crystal, case, functional, remark, result
"hydroxylated wurtzite ZnO(10-10), with 3.0 terminal OH, 3.0 bridging OH and 3.0 H2O per nm²", "reaction O-H* + SiH(NMe2)3 → O-SiH(NMe2)2* + HNMe2 (first ligand exchange), 1.34 nm² cell", rev-vdW-DF2//r2SCAN+rVV10, r2SCAN+rVV10 missed its lab check on barriers; a higher saddle may lie on the way; a lower path may exist, ΔE‡ (from the adsorbed state) 0.61 eV; transition-state energy relative to the separated reactants -0.07 eV
"aqueous etch step in which water, assisted by NH3, cleaves the Si-Si bond of the Si cluster model SiH(SiH3)F-SiH3", "microsolvated by 3 extra waters, 1 mol/L etchant, associative route", DLPNO-CCSD(T)/CBS//B3LYP-D4 plus ωB97M-V/SMD solvation, this method missed its lab check; the change with temperature is unreliable, log10 of the pseudo-first-order Eyring rate constant per bond in s⁻¹ at 80 °C and 1 mol/L etchant 2.6